{"formula": "zinc-blende CdTe", "sg": "F-43m", "xc": "LDA", "computed smallest direct gap [eV]": 0.599, "measured": "band gap 1.43 eV (zincblende, 298 K)"}
{"formula": "antifluorite Na2Se", "sg": "Fm-3m", "xc": "PBE", "computed smallest direct gap [eV]": 2.026}